Simulation summary

WO<sub>2</sub>F [C2/c]
functional: r2SCAN+U
magnetization M: 0.00 μB per atom

CaGeTe2 [Pm]
functional: r2SCAN+rVV10
formation energy: -0.95 eV atom⁻¹

PtAg<sub>3</sub> [Pmmm]
functional: DFT-r2SCAN
magnetization M: 0.00 μB per atom

cuprite Cu<sub>2</sub>O, temperature: 300
functional: DFT-HSE06
component of the lattice thermal conductivity tensor along c at 300 K (DFT-HSE06, BTE): 8.02 W m⁻¹ K⁻¹
experiment: thermal conductivity = 0.0558 W/(cm K) (299.6 K, 99.96% pure, large single crystal)